DFT results

Crystal	Symmetry	Case	Theory	Remark	Result
Zr4NbCN4	Cm	-	DFT-r2SCAN	-	density of states N(E) averaged over approximately E_F ± 0.4 eV 0.344 states/eV per atom
Ta7Se12	C2/m	-	HSE06+D3(BJ)	-	density of states N(E) averaged over approximately E_F ± 0.4 eV 0.347 states/eV per atom
TiPt12Sn3	P4/mmm	neutral point defect Sn_Pt (site 2 of 5), 32-atom cell	r2SCAN+SOC	-	density of states N(E) averaged over approximately E_F ± 0.4 eV 0.476 states/eV per atom
WCrCo2	P4/mmm	-	DFT-HSE06	-	density of states N(E) averaged over approximately E_F ± 0.4 eV 0.429 states/eV per atom
Ti2In5	P4/mbm	-	r2SCAN+D3(BJ)	-	density of states N(E) averaged over approximately E_F ± 0.4 eV 0.615 states/eV per atom
W2TiMoS8	Pmm2	-	r2SCAN+D3(BJ)	-	density of states N(E) averaged over approximately E_F ± 0.4 eV 0.255 states/eV per atom
Ag2V3S6Se	P31m	neutral point defect Ag_V, 36-atom cell	DFT-r2SCAN	-	density of states N(E) averaged over approximately E_F ± 0.4 eV 0.298 states/eV per atom
Sc4AgZn5	P4/mmm	neutral point defect H_i, 40-atom cell	DFT-r2SCAN	-	density of states N(E) averaged over approximately E_F ± 0.4 eV 0.574 states/eV per atom
Sc4PAsSb2	P2/m	point defect Te_As, 1 in 4	DFT-HSE06	-	density of states N(E) averaged over approximately E_F ± 0.4 eV 0.159 states/eV per atom
ZrPt4Hg3Au	Fmm2	-	DFT-r2SCAN	-	density of states N(E) averaged over approximately E_F ± 0.4 eV 0.513 states/eV per atom
cubic Laves phase NbCr2	-	-	SOGGA	-	density of states N(E) averaged over approximately E_F ± 0.4 eV 1.116 states/eV per atom
Ti4Fe3Pd	P4/mmm	neutral point defect V_Fe (site 3 of 3), 32-atom cell	r2SCAN+rVV10	doubtful	density of states N(E) averaged over approximately E_F ± 0.4 eV 0.724 states/eV per atom; near-E_F spin polarization -10.74 %; total spin magnetic moment of the cell 3.348 μ_B; max. atomic spin moment m_s 2.066 μ_B
HfZr5TiN7	Cm	-	DFT-r2SCAN	-	density of states N(E) averaged over approximately E_F ± 0.4 eV 0.339 states/eV per atom
HfZr3Ni2Ge2Si2	Cm	-	DFT-PBEsol	-	density of states N(E) averaged over approximately E_F ± 0.4 eV 0.529 states/eV per atom; ΔH_mix relative to Hf2NiGeSi (C2/m) and Zr2NiGeSi (C2/m) 4.179 meV atom⁻¹
ScPd5Sb	P4/mmm	neutral point defect Sc_Pd (10-fold site), 28-atom cell	AM05	-	density of states N(E) averaged over approximately E_F ± 0.4 eV 0.310 states/eV per atom
Sc2NiAl	Pmm2	-	DFT-r2SCAN	-	density of states N(E) averaged over approximately E_F ± 0.4 eV 0.561 states/eV per atom